Task: estimate the PET-OMat-S (machine-learned potential) result for Ga4InN5 [R-3m] ((0001) plane strained biaxially by +0.5%).
Answer: volume 10.5 Å³/atom